Simulation summary

Calculations on SnTiPb₂O₆ (I4mm, No. 107) with PBEsol yield an electron effective mass of 0.32 m₀.

With r2SCAN, we obtain for ordered Ge₀.₅Si₀.₅O₂ (Cmmm, No. 65) (+3% uniaxial strain along [100]) an electron effective mass of 0.35 m₀.

Calculations on brannerite-type cadmium metavanadate (C2/m, No. 12) (+1% biaxial strain in the (010) plane) with PBEsol yield an electron effective mass of 1.67 m₀.

Calculations on ordered In₀.₂₅Sc₀.₇₅N (Pmm2, No. 25) (+3% biaxial strain in the (001) plane) with r2SCAN (remark: doubtful) yield an electron effective mass of 0.37 m₀.

Calculations on TiSO₅ (Pnma, No. 62) (+3% shear strain between [100] and [001]) with LDA (remark: doubtful) yield an electron effective mass of 1.03 m₀.

With r2SCAN, we obtain for ZnCa₂O₂Cl₂ (I4/mmm, No. 139) an electron effective mass of 0.79 m₀.

Calculations on AlInBN₃ (P3m1, No. 156) with PBEsol yield an electron effective mass of 0.26 m₀.

With PBE, we obtain for K₂Mg₂SbBi (P4mm, No. 99) an electron effective mass of 0.10 m₀.

With WC, we obtain for a two-dimensional crystal of BiSc₂SbSe₄Te₂ (remark: doubtful) an electron effective mass of 0.17 m₀.

Calculations on AlInSc₄N₆ (Cm, No. 8) with vdW-DF-cx yield an electron effective mass of 0.39 m₀.

Calculations on a two-dimensional crystal of BiAsSe₂Te with TPSS yield an electron effective mass of 0.09 m₀.

With vdW-DF-cx, we obtain for Ti₃SrBa₂O₉ (Pm, No. 6) an electron effective mass of 0.66 m₀.

With LAK, we obtain for cubic ZrO2 (Fm-3m) an electron effective mass of 0.92 m₀.

Calculations on a sheet of InGe2SbS5 (+3.6% biaxial strain in its plane) with LDA yield an electron effective mass of 0.26 m₀.

Calculations on SnTiBa₂O₆ (Amm2, No. 38) (+0.8% uniaxial strain along [001]) with PBEsol+U yield an electron effective mass of 0.33 m₀.

Calculations on InB₂N₃ (P3m1, No. 156) (-3.6% uniaxial strain along [0001]) with PBE yield an electron effective mass of 0.52 m₀.

With PBE, we obtain for ordered Mo₀.₅W₀.₅Se₂ (P-3m1, No. 164) an electron effective mass of 0.52 m₀.

With LDA, we obtain for ordered KTa₀.₅Nb₀.₅O₃ (R3m, No. 160) (-2.25% biaxial strain in the (0001) plane, other dimensions held) (remark: doubtful: the cell may not be fully relaxed) an electron effective mass of 0.37 m₀.

Calculations on a two-dimensional crystal of MoReS₄ with PBE yield an electron effective mass of 1.25 m₀.

With RPBE, we obtain for Cd2SSe (Cm) (+1% biaxial strain in the (100) plane) an electron effective mass of 0.10 m₀.

With rSCAN, we obtain for TeI₂ (tellurium diiodide) (P4₂/mnm, No. 136) an electron effective mass of 0.55 m₀.

Calculations on ordered Mg₀.₅Cd₀.₂₅Zn₀.₂₅O (Pm, No. 6) (+3.38% shear strain between [001] and [010]) with PBEsol yield an electron effective mass of 0.22 m₀.

With PBEsol, we obtain for ordered Hf₀.₅Zr₀.₅O₂ (Pmmn, No. 59) (+4.5% shear strain between [100] and [001]) (remark: doubtful: the differences between the cells may be largely numerical noise or rounding) an electron effective mass of 0.90 m₀.

With r2SCAN, we obtain for ordered Ga₀.₅Al₀.₅P₀.₇₅As₀.₂₅ (Cm, No. 8) (remark: doubtful) an electron effective mass of 0.17 m₀.